First-principles data

When the [Rh(C2H8N2)(H2O)4]3+ cation in aqueous media (octahedral, singlet, ligand bound by 2 amine N; ligand, in any protonation state: ethylenediamine) is calculated with B3LYP-D4/C-PCM with 12 explicit outer waters, the average bond distance between Rh and the amine N of the ligand is 2.038 Å, the average rhodium–water bond length is 2.080 Å, the number of hydrogen bonds donated to outer-sphere water molecules is 8 and the number of H-bonds accepted by the solute from the outer waters is 2.